Calculated properties

The (001) surface of TiCoB3 in Cmcm (ending in TiCoB3 over TiCoB3) was studied in r2SCAN meta-GGA, where its electron work function equals 4.98 eV.
C8H6CdClN3O3S in P21, #4 was studied in r2SCAN+rVV10, where its bulk interlayer spacing equals 5.91 Å and its nearest atom-pair distance across the interlayer gap equals 2.18 Å.
W3Si4(101) in I4/mmm, #139 (Si-terminated, with W, Si, W, Si and W beneath) was studied in r2SCAN meta-GGA, where its direction-averaged surface stress (tensile positive) equals 2.8 N/m.
Within r2SCAN meta-GGA, CsCl-type AuZn(100) (terminated by a half layer of Zn, with Au beneath) is found to have an electron work function of 4.21 eV.